First-principles data

Within r²SCAN, orthorhombic ScZr₂In in Cmcm, no. 63 is found to have a bulk resistivity times mean free path along the axis where the product is largest of 35.3 ×10⁻¹⁶ Ω m².
Within r²SCAN, rhombohedral Nb₂Be₁₇ in R3̄m, no. 166 is found to have a bulk resistivity times mean free path along the axis where the product is largest of 15.9 ×10⁻¹⁶ Ω m².
Within r²SCAN, hexagonal Ti₅Si₃B in P6₃/mcm, no. 193 is found to have a bulk resistivity times mean free path along the axis where the product is largest of 21.3 ×10⁻¹⁶ Ω m².
orthorhombic La₅Rh₂Ag₂ in Cmce, no. 64 was studied in r²SCAN, where its bulk resistivity times mean free path along the axis where the product is largest equals 29.5 ×10⁻¹⁶ Ω m².
orthorhombic YPd₆In₅ in Cmmm, no. 65 was studied in r²SCAN, where its bulk resistivity times mean free path along the axis where the product is largest equals 17.6 ×10⁻¹⁶ Ω m².
rhombohedral Y₄Cu₃Ga in R3̄m, no. 166 was studied in r²SCAN, where its bulk resistivity times mean free path along the axis where the product is largest equals 17.7 ×10⁻¹⁶ Ω m².
Within r²SCAN, tetragonal La₅GeSi₂ in I4/mcm, no. 140 is found to have a bulk resistivity times mean free path along the axis where the product is largest of 52.7 ×10⁻¹⁶ Ω m² and a degree of spin polarization of the current of 22 %.
Within r²SCAN, orthorhombic LaAg₇Zn₅ in Imm2, no. 44 is found to have a bulk resistivity times mean free path along the axis where the product is largest of 16.3 ×10⁻¹⁶ Ω m².
orthorhombic Hf₂TaC₃ in Pnma, no. 62 was studied in r²SCAN, where its bulk resistivity times mean free path along the axis where the product is largest equals 16.1 ×10⁻¹⁶ Ω m².
monoclinic La₈In₃ in C2/m, no. 12 was studied in r²SCAN, where its bulk resistivity times mean free path along the axis where the product is largest equals 39.1 ×10⁻¹⁶ Ω m².
tetragonal Sr₂CuRhO₆ in I4/m, no. 87 was studied in r²SCAN, where its bulk resistivity times mean free path along the axis where the product is largest equals 51.2 ×10⁻¹⁶ Ω m² and its degree of spin polarization of the current equals -100 %.
orthorhombic Mg₂AuGe in Pmmn, no. 59 was studied in r²SCAN, where its bulk resistivity times mean free path along the axis where the product is largest equals 19.0 ×10⁻¹⁶ Ω m².